Computed values

Crystal, System, Method, CBM depth below vacuum [eV]
VSeTe, 2D sheet, AM05, 5.1
SnSe₂, "2D sheet, +3% equibiaxial in-plane strain", DFT (r2SCAN), 5.4